* the gas-phase dissociative ionization e⁻ + InCl3(PMe3) → InCl3 + PMe3⁺ + 2 e⁻: PBE0-D3(BJ)//ωB97X-D3(BJ) (remark: not checked against measurements) E_th (thermochemical, 0 K) 9.16 eV
* α-quartz SiO2(0001) with 9.7 F per nm², etch step (*O)SiF3 + FNO(g) → *ONO + SiF4(g) (FNO breaking the last Si-O back bond; once the site has reacted with 1 HF), 1.44 nm² cell: HSE06-D3(BJ)//r2SCAN+rVV10 (remark: one edge is a state of the slab's back) computed E_g of the thin slab before reaction, surface states included 7.74 eV, E_HOMO (slab, before reaction, vs. vacuum) -10.19 eV, vacuum-aligned LUMO level of the starting slab -2.46 eV, computed band gap E_g of the thin slab after reaction (surface states included, any gas-phase product removed) 5.02 eV, slab HOMO energy vs. vacuum after reaction, with any gas-phase product removed -9.56 eV, E_LUMO − E_vac of the slab (after the step, any gaseous product desorbed) -4.54 eV
* neighbouring upper- and lower-sublayer Se vacancies in free-standing monolayer 1T-HfSe2: HSE06 (remark: the spin is unsure; such sites, shapes and spins missed their lab check) total magnetic moment (spin only) in charge state +2 0.0 Bohr magnetons
* c-elemental silicon, defect pair of an interstitial F atom and substitutional Sb (F_i–Sb_Si), energetically preferred configuration in each charge state: HSE06 lowest principal elastic dipole moment at charge 0 (positive sign: defect expands the lattice) 11.3 eV, P_2 (q = 0), elastic dipole tensor eigenvalue with P_1 ≤ P_2 ≤ P_3 (positive for expansion) 11.6 eV, elastic dipole tensor, max. principal value (q = 0, > 0 for expansion) 11.6 eV
* N vacancy with added 2 H near the interface of SiO2 on GaN(1-100), 0.5 Å deep in GaN, measured from interface 1: HSE06 (remark: one site in one model; shallow levels aren't counted; the passivant doesn't stay bonded at the defect; the defect moves or rebonds away from this site; includes a wider rearrangement of the stack) stable charge state at the VBM of GaN 3 e
* breakdown of AlH(CH3)2Cl already adsorbed on Al/Ni-terminated NiAl(110) into AlH(CH3)Cl* and CH3*: RPBE//rev-vdW-DF2 (remark: an earlier saddle may be higher) activation energy (E_a) relative to the adsorbed reactant state 0.73 eV
* Si–Ge bond cleavage in SiH2F-GeH3 (a cluster model of SiGe) by HF2⁻ in aqueous solution, 3 additional explicit water molecules, 1 M etchant, associative mechanism: ωB97M-V/C-PCM//B3LYP-D4 (remark: this method missed its lab check; no saddle was found, so a constrained structure stands in for it) G_rel of the 1st TS (forming Si–F bond, 25 °C, zero at separated reactants) 32.3 kJ mol⁻¹
* NH adsorbed at the bare (101) facet of anatase-phase TiO2, not dissociated, surface concentration 0.86E14 cm-2: ωB97M-V//r2SCAN+rVV10 (remark: not checked against measurements; a bond of the surface opens) E_ad (negative values indicate attraction to the surface) -1.80 eV
* an isolated pair of neutral Ar and Cs atoms, lowest electronic state found, head-on collision, by centre-of-mass energy: scalar-relativistic PBE0 (remark: not checked against measurements) distance of closest approach at 1000 eV 0.601 Å, distance of closest approach at 3000 eV 0.4076 Å
* breaking of the Si-N bond by F⁻(aq) in silicon nitride modeled as the cluster Si(NH2)3-NHSi(NH2)3, 3 additional explicit water molecules, 1 M etchant, associative mechanism: ωB97M-V/SMD//B3LYP-D4 (remark: this method missed its lab check; ωB97M-V's Si-N barriers are far below those from measured etch rates) Gibbs energy of activation at 25 °C taken as the largest increase from the reactants or any preceding minimum 77.5 kJ mol⁻¹, common logarithm of the transition-state theory (TST) rate per bond per second in 1 molar etchant at 25 °C -0.8, Eyring log(k_2/M⁻¹ s⁻¹) per bond at 25 °C and infinite dilution -0.8
* V + Ba system (two neutral atoms in free space), lowest state found, referenced to the free atoms: scalar-relativistic LDA (remark: not checked against measurements) interaction energy ΔE_int at 1.3 Å 44.35 eV, interaction energy ΔE_int at 1.4 Å 28.38 eV, interaction energy ΔE_int at 1.5 Å 17.84 eV, interaction energy ΔE_int at 1.6 Å 10.84 eV, interaction energy ΔE_int at 1.8 Å 3.257 eV, interaction energy ΔE_int at 2 Å 0.038 eV
* a single Mo adatom on Al(110): transition-state theory on PBEsol with r2SCAN+rVV10's prefactor (remark: the same calculation in r2SCAN+rVV10 missed its lab check on barriers; the adatom is metastable, as it's lower once it enters or rearranges the surface; the prefactor is assumed, and may be tenfold off; only a scale, as the barrier is under 3 kT) Γ_ex per path for adatom exchange with a surface atom at 250 °C 4.8e+11 s⁻¹, Γ_ex per path for adatom exchange with a surface atom at 400 °C 8e+11 s⁻¹
* 4H-SiC in P63mc, O on C's site next to Si on C's site, 4H polytype, charge 0, C1 symmetry: PBEsol at r2SCAN's lattice interatomic distance d_O–Si from the defect O, averaged over 2 adjacent Si atoms 1.682 Å
* Na + Sb system (two neutral atoms in free space), b = 0 trajectory on the lowest electronic state found, as a function of relative translational energy: scalar-relativistic ωB97M-V (remark: not checked against measurements) distance of closest approach at 1 eV 2.115 Å, distance of closest approach at 3 eV 1.929 Å, distance of closest approach at 10 eV 1.592 Å, distance of closest approach at 30 eV 1.280 Å, distance of closest approach at 100 eV 0.996 Å, distance of closest approach at 300 eV 0.756 Å
* a-In–Ga–Zn–O with cation ratio In:Ga:Zn = 3:1:2, In atom (bonded to 6 O; 2.90 Å from the defect) at interstitial H (charge +1; as a hydroxyl; nearest metals Zn at 2.2 Å, Ga at 2.5 Å, In at 2.6 Å, In at 2.9 Å and In at 2.9 Å): LAK on r2SCAN geometries (remark: such values missed their lab check, which had only other elements; a learned potential made the glass) quadrupole coupling constant C_Q of ¹¹⁵In -279 MHz
* free-standing (100) slab of polar orthorhombic (Pca21) HfO2 with 4 cation layers, P ∥ c, 2 H2O(ads) per face, 25 Å² cell: one-shot HSE06 on r2SCAN+rVV10 orbitals and geometries (remark: this method missed its lab check; sensitive to the arrangement of H; the k-mesh can miss a band edge) ionisation energy I from bulk E_v (mean of top and bottom faces) 6.62 eV
* amorphous phase of Si3N4, one H2 molecule, at the bottleneck of one simulation cell, within a ring of 5 Si and 5 N, centered 1.87 Å from the nearest atom of the unperturbed glass, shortest contact H···N 1.94 Å: r2SCAN+rVV10 (remark: not checked against measurements; a learned potential made the glass; for the intact gas, which may also react with the glass) permeation activation energy E_P (maximum along the most favorable pathway through the glass, measured from the free gas) 1.94 eV, activation energy for diffusion, from the most stable site to the top of the easiest path through the glass 1.95 eV, ZPVE contribution to the permeation energy barrier 0.21 eV
* the gas-phase ion-pair formation e⁻ + CF3NO → CF3N⁺ (rearranged) + O⁻ + e⁻, parent molecule: trifluoronitrosomethane: B2GP-PLYP-D3(BJ)//ωB97X-D3(BJ) (remark: not checked against measurements) E_th (thermochemical, 0 K) 14.77 eV
* InGaZnO4 (amorphous), In atom (bonded to 6 O at 2.03 to 2.26 Å), non-defective cell, melt-quench realization 5: r2SCAN with semicore states (remark: such values missed their lab check, which had only other elements; a learned potential made the glass) quadrupole coupling constant C_Q of ¹¹⁵In -227 MHz
* reaction [Ti(OH)4(H2O)2] + C3H7NO3 ⇌ [Ti(C3H6NO3)(OH)3(H2O)] + 2 H2O in aqueous solution, ligand, in any protonation state: L-serinate: PBE0-D3(BJ)/SMD//B3LYP-D4 with no outer waters (remark: not checked against measurements, and ωB97M-V/SMD's mean absolute error on binding constants is 8.1 log units) decadic logarithm of K_eq at 25 °C 8.9
* one Rh adatom on O/W(110) (θ_O = 0.5 ML, 2×1 order, O in threefold hollows): transition-state theory on r2SCAN+rVV10 (remark: this method missed its lab check on barriers; the adatom is metastable, as it's lower once it enters or rearranges the surface; the prefactor is assumed, and may be tenfold off) jump rate per path in the next-easiest direction after the easiest at 25 °C 1.5e-17 s⁻¹, jump rate per path in the next-easiest direction after the easiest at 100 °C 1.2e-11 s⁻¹, jump rate per path in the next-easiest direction after the easiest at 250 °C 5.8e-05 s⁻¹, jump rate per path in the next-easiest direction after the easiest at 400 °C 0.30 s⁻¹
* gaseous MoCl(CO)2⁻, triplet, anion of: dicarbonylchloromolybdenum: ωB97X-D3(BJ) zero-point energy 0.461 eV, lowest harmonic vibrational frequency 50 cm-1, highest ν_harm 1952 cm-1
* OH/H-terminated GaN(10-10) (one OH on each top-layer Ga, one H on each top-layer N), surface N atom (bonded to H and 3 Ga; donating an H bond to O; 1.7 Å below the surface's top heavy atom; one of 6 alike): r2SCAN+rVV10 bonded N–H distance 1.02 Å, N-Ga bond length (min) 1.94 Å, largest bond length d(N–Ga) 1.95 Å, H···O distance of the donated hydrogen bond 2.26 Å
* gas-phase dissociative electron attachment e⁻ + Li(MeCp) → Li + MeCp⁻: CCSD(T)//ωB97X-D3(BJ) (remark: not checked against measurements) E_th (thermochemical, 0 K) 1.90 eV
* a single Cu adatom on bare GaAs(110): r2SCAN+rVV10 (remark: this method missed its lab check on barriers; the adatom is metastable, as it's lower once it enters or rearranges the surface) E_a for hopping along the fast-diffusion direction 0.125 eV, ΔE_hop, second easiest direction 0.921 eV
* polar orthorhombic (Pca21) Hf0.5Zr0.5O2 with Sc on 6.25% of the cation sites and compensating vacancies on 1.56% of the O sites, (111) film, equibiaxial strain -2%, one SQS realization, cell contents Hf15Zr15Sc2O63: r2SCAN+rVV10 (remark: not checked against measurements) computed bandgap energy (counting any defect levels) 3.9 eV
* Ge substituting for Ga in free-standing monolayer GaS: dielectric-dependent range-separated hybrid r2SCAN most stable charge state for E_F at midgap 1 e, q_max (stable charge states) 1 e, minimum stable charge state -1 e
* gas-phase ion-pair formation e⁻ + SiCpF → SiF⁺ + Cp⁻ + e⁻: PBE0-D3(BJ)//ωB97X-D3(BJ) (remark: not checked against measurements) E_th (thermochemical, 0 K) 9.10 eV
* dissociative electron capture by gaseous Si(SiH3)F2 to give Si(SiH3)F⁻ and atomic fluorine: ωB97M-V//ωB97X-D3(BJ) (remark: not checked against measurements) E_th (thermochemical, 0 K) 4.06 eV
* a-In–Ga–Zn–O with cation ratio In:Ga:Zn = 5:1:6, O atom (bonded to 4 In at 2.10 to 2.60 Å), non-defective cell, melt-quench realization 1: HSE06 on r2SCAN geometries (remark: such values missed their lab check; a learned potential made the glass) oxygen-17 quadrupolar coupling C_Q 3.74 MHz
* loss of Br⁻ from IrCl2Br on gas-phase electron attachment to leave neutral IrCl2: B2GP-PLYP-D3(BJ)//ωB97X-D3(BJ) (remark: not checked against measurements) E_th (thermochemical, 0 K) -1.13 eV
* bare Co(0001), MoO2Br2 adsorbed, 0.84 nm² cell: r2SCAN+rVV10 (remark: the adsorbed molecule has a nearly broken bond) change in the cell's dipole moment on adsorption (positive if its positive end points outward) 0.05 e Å, adsorption-induced work function change -0.11 eV, zero-point vibrational energy correction to E_ads -0.01 eV, harmonic adsorption entropy at 250 °C and 1 bar -182 J/(mol K)